{"compound": "SiC", "space_group": "No. 8", "method": "PET-OMat-S (machine-learned potential)", "formation energy from the elements [eV per atom]": 0.45, "experiment": "SiC (phase not stated): formation enthalpy -0.338 eV/atom (298 K, marked uncertain)"}
{"compound": "Fe₄Co₅Pt", "space_group": "No. 65", "method": "SevenNet-0 (machine-learned potential)", "remark": "doubtful: it relaxed to a cell whose proportions differ from the given one's by over 8%", "formation energy from the elements [eV per atom]": -0.01}
{"compound": "HfW", "space_group": "Pm-3m", "method": "r2SCAN", "formation energy from the elements [eV per atom]": 0.22}
{"compound": "rock-salt HgS", "space_group": "Fm-3m", "system": "started as rocksalt", "method": "PET-OMAD-S (machine-learned potential)", "remark": "doubtful: it includes the strain energy of another functional's geometry", "formation energy from the elements [eV per atom]": -0.07, "experiment": "HgS (α (cinnabar), P3121): formation enthalpy -58.2 kJ/mol (298 K)"}
{"compound": "ZrGeO₄", "space_group": "No. 115", "method": "MS2", "remark": "doubtful: it includes the strain energy of another functional's geometry", "formation energy from the elements [eV per atom]": -2.47}
{"compound": "Hf₅CN₄", "space_group": "No. 12", "method": "PBEsol", "remark": "doubtful: it includes the strain energy of another functional's geometry", "formation energy from the elements [eV per atom]": -1.75}
{"compound": "AuZnGa", "space_group": "No. 216", "method": "PBEsol", "formation energy from the elements [eV per atom]": -0.20}
{"compound": "GaB3As4", "space_group": "P3m1", "method": "PBEsol", "formation energy from the elements [eV per atom]": 0.06}